Computed values

According to DFT-LDA, cubic CdNaAs(110) (space group No. 216) (4.6 Å film) has a computed direct gap Eg,dir of 0.750 eV.
According to DFT (PBEsol), monoclinic Rh₂As₂TeSe (space group No. 4) has an atomic volume of 18 Å3/atom.
According to DFT (PBEsol), rhombohedral CuNiSrSi(11-20) (space group No. 160) (8.1 Å film) has a surface energy σ of 1.3 J/m^2.
At the HSEsol level, neutral V_O (next to 1 Mg, 2 Sn and 1 Zn) in monoclinic Sn₂Zn₃MgO₈ (space group No. 12) (28-atom cell) shows a computed width of the largest electronic gap close to EF of 1.893 eV and a computed energy of the lowest unoccupied state relative to the highest occupied state of 1.893 eV.
According to PET-OMat-S (machine-learned potential), hexagonal Ag₃Ca₃As₂Sb (space group No. 189) has a VRH shear modulus G of 31.58 GPa, a modulus of elasticity (Hill average) of 79.61 GPa, a single-crystal elastic constant C11 of 94.09 GPa, a single-crystal elastic constant C12 of 27.84 GPa, a single-crystal elastic constant C13 of 40.61 GPa and a single-crystal elastic constant C33 of 93.47 GPa.
According to HSE06 hybrid DFT, PdIn6 (space group P4/mmm) has a density of electronic states g(E) within roughly 0.4 eV on either side of the Fermi level of 0.401 states/eV per atom.
According to r²SCAN+rVV10, tetragonal Sn₄AuCo(101) (space group No. 123) (11.1 Å film) has a computed band gap of 0.0 eV.
Experimentally, SnO2 (cassiterite, P42/mnm) has a density of 6.95 g/cm³ (single crystal). According to HSE06 hybrid DFT, SnO2 (space group P63/mmc) has a crystal density of 2.933 g/cm3, an avg. NN distance rNN of 1.906 Å, an a of 6.227 Å, a unit-cell parameter c of 10.16 Å and a mean bond length at the Sn site for 4-fold coordination of 1.906 Å.
At the HSE03 level, rhombohedral Au₃BaSi(11-20) (space group No. 160) (16.9 Å film) shows a computed band gap of 0.0 eV.
According to HSE06+D3(BJ), neutral Seᵢ in trigonal Pt₃Zr₂S₅Se₅ (space group No. 156) (45-atom cell, from the pure elements) (remark: doubtful: it includes the strain energy of another functional's geometry) has a formation energy E_f of 1.2 eV.
According to rev-vdW-DF2, triclinic SeS₇ (space group No. 1) has a crystal density of 2.548 g/cm3, an avg. NN distance rNN of 2.013 Å, an a of 5.197 Å, a unit-cell parameter b of 6.661 Å, a unit-cell parameter c of 6.664 Å and a mean bond length at the Se site for 2-fold coordination of 2.267 Å.
According to DFT (PBEsol), MnNbO4 (space group I-4m2) has a ΔHf of -2.3 eV/atom.
According to DFT (PBEsol), monoclinic CdMgNaCsSb₂ (space group No. 8) has an atomic volume of 32 Å3/atom.
At the DFT (PBEsol) level, monoclinic Co₂Sc₃Si₄ (space group No. 12) shows a density of electronic states g(E) within roughly 0.2 eV on either side of the Fermi level of 0.595 states/eV per atom, a VRH shear modulus G of 82.56 GPa, a modulus of elasticity (Hill average) of 205.6 GPa, a ν (Hill average) of 0.245, a longitudinal wave velocity of the polycrystalline aggregate of 7.378 km s⁻¹ and a transverse sound velocity vt of the polycrystalline aggregate of 4.287 km s⁻¹.
According to WC, Mn_Sn in tetragonal SnSr₂O₄ (space group No. 138) (1 in 4) has a M_tot per cell of 3 μB and a max. atomic spin moment ms of 2.688 μB.
According to mBEEF, Mn substituting for Ti in TiO2-II (space group Pbcn) (1 in 8) has a M_tot per cell of 3 μB and a max. atomic spin moment ms of 2.784 μB.
According to SOGGA, tetragonal NdCeMg₄Si₄ (space group No. 139) has a net magnetic moment μ of 0.4 μ_B/atom.
At the r2SCAN meta-GGA level, a (10-10) thin film of Zn₃NiZr₂ (about 9 Å thick (on the ordered crystal's own axes), with Li for the outermost Zn) (remark: doubtful) shows a workfunction of 3.3 eV.
According to r²SCAN+rVV10, monoclinic PtLi₂O₃(010) (space group No. 12) (13.5 Å film) has a surface energy σ of 3.3 J/m^2.
According to r²SCAN+SOC, hexagonal Ti₂NSb(11-20) (space group No. 194) (8.0 Å film) (remark: doubtful: it includes the strain energy of another functional's geometry) has a surface energy σ of 1.4 J/m^2.
According to r²SCAN+SOC, the (11-20) surface of Ba2Pt (space group R-3m) (13.5 Å film) has a workfunction of 2.3 eV.
At the HSE06 hybrid DFT level, tetragonal Zn₄Cu₂La(101) (space group No. 139) (4.0 Å film) (remark: doubtful: it includes the strain energy of another functional's geometry) shows a surface energy σ of 1.2 J/m^2.
At the r²SCAN+D3(BJ) level, rhombohedral ZrSe₂ (space group No. 166) shows a VRH shear modulus G of 16.97 GPa, a modulus of elasticity (Hill average) of 43.51 GPa, a single-crystal elastic constant C11 of 115.6 GPa, a single-crystal elastic constant C12 of 24.32 GPa, a single-crystal elastic constant C13 of 9.42 GPa and a single-crystal elastic constant C33 of 34.86 GPa.
According to r2SCAN meta-GGA, neutral Si_Au in hexagonal AuV₄SiC₂ (space group No. 187) (32-atom cell) has an average nearest-neighbor outward relaxation at the defect site of -0.017 Å and a maximum change in position of a host atom of 0.042 Å.
According to DFT (PBEsol), Ag2SnSSe2 (space group Cmc21) has a bulk elastic modulus of 52 GPa.
According to DFT (PBEsol), Br_S in hexagonal YbCsS₂ (space group No. 194) (1 in 16) has an energy of substitution of -1.3 eV.
At the r2SCAN meta-GGA level, Ga_In (14-fold site) in rhombohedral In₃MgCa₄ (space group No. 166) (1 in 12) shows an energy of substitution of 0.3 eV.
According to CAM-B3LYP, Ti_Cd in greenockite (CdS) (5.56% Ti) has a max. atomic spin moment ms of 1.596 μB.
According to DFT-LDA, the (010) surface of PdNiGe2 (space group P21/m) (7.0 Å film) has a workfunction of 4.8 eV.
At the DFT (PBEsol) level, monoclinic Y₆BS₅(100) (space group No. 12) (9.4 Å film) shows a density of electronic states g(E) within roughly 0.2 eV on either side of the Fermi level of 0.442 states/eV per atom.
According to MS-B86bl, neutral V_Ag (site 3 of 4) in monoclinic Al₇Ag₅ (space group No. 6) (24-atom cell, Al-rich) (remark: doubtful: it includes the strain energy of another functional's geometry) has a formation energy E_f of 0.6 eV.
At the DFT (PBEsol) level, neutral Al_Ni in tetragonal Al₄NiCoIr₂ (space group No. 123) (32-atom cell, from the pure elements) shows a formation energy E_f of 1.5 eV.